First-principles data

formula, space group, functional, result
orthorhombic RhSiTe, Pbca, HSEsol, formation energy -0.76 eV/atom
CoBO3, R-3c, r²SCAN, bulk modulus B0 243 GPa
cubic Sc4Ir7As6, Im-3m, "r2SCAN, with independent particles", Im(ñ) of the film at 365 nm 2.87; thin-film refractive index (n) at λ = 365 nm 3.64
tetragonal K6O, I4/mmm, "r2SCAN, from the optical spectrum", intraband plasma frequency 2.81 eV
tetragonal K3Tc4O12, P4/mmm, r2SCAN+rVV10, shear modulus μ 127 GPa; Young's modulus 319 GPa
YSeS, P21/c, r²SCAN, shear modulus μ 42 GPa; Young's modulus 106 GPa
rhombohedral MoPt3Sb12, R-3, r2SCAN+rVV10, formation energy -0.25 eV/atom
LaIrTe, F-43m, HSE, calculated energy band gap 0.35 eV
orthorhombic ScSe5, Cmcm, r2SCAN+rVV10, bulk modulus B0 29 GPa
tetragonal Bi2PdO4, P4/ncc, GGA-PBEsol, shear modulus μ 17 GPa; Young's modulus 47 GPa
BaRh2Ge2, I4/mmm, GGA-PBEsol, volume per atom 20.4 Å³/atom
hexagonal ZrNb2, P63/mmc, r2SCAN+D4, mass per unit volume 7.69 g/cm^3; decomposition energy ΔEd (compound minus competing phases) 31 meV/atom; density of states at the Fermi level 1.35 per eV per atom
tetragonal Li2GeP2 (103), I-42d, r²SCAN, surface energy σ 0.57 J/m²
tetragonal NiGe3P4, I-42m, r²SCAN, bulk modulus B0 92 GPa
cubic Ti4C3O, Pm-3m, r²SCAN, resistivity ρ at 300 K 19.9 micro-ohm cm
LaSb, P-6m2, "Boltzmann transport at a constant relaxation time (r2SCAN's bands fitted to HSE06's, with spin-orbit coupling)", "p-type Seebeck coefficient S (CRTA, p = 10²⁰ cm⁻³, T = 600 K) 75 uV/K; n-type power factor anisotropy at 600 K (best-axis peak over worst-axis value at the same doping) 2.4; Nv*K* for electrons (n = 10²⁰ cm⁻³, T = 600 K) 7.7; Fermi surface complexity factor at 600 K for a hole concentration of 10²⁰ cm⁻³ 3.3"